Compound; Space group; System; Method; Direction-averaged hole mass mh (harmonic mean) [m_e]
Sn₃Se₂S₄; P-1, no. 2; 2D sheet, 1 monolayer; PBEsol+D3; 0.426